Computed values

Within HSE06, oxygen vacancy near the a-ZrO2/a-Al2O3 interface (a-ZrO2 side, 0.6 Å from interface 1, site with 3 Zr nearest neighbors) (remark: one site in one model; not converged with the cell's size; a lower structure may be missing; this method missed its lab check) is found to have an E(+2/+1) − E_V, with E_V of amorphous ZrO2 of 4.00 eV, an E_CBM(a-ZrO2) − ε(+2/+1) of 1.07 eV, an E(+2/+1) − E_V, with E_V of amorphous Al2O3 of 4.04 eV and an E_CBM(a-Al2O3) − ε(+2/+1) of 1.39 eV.
V_O–H complex near the a-ZrO2/a-SiO2 interface (0.3 angstroms inside the ZrO2 (amorphous) from interface 1) was studied in TASK (remark: one site in one model; the passivant doesn't stay bonded at the defect; includes a wider rearrangement of the stack; the same calculation in HSE06 missed its lab check), where its E(+3/+1) − E_V, with E_V of amorphous ZrO2 equals 1.92 eV.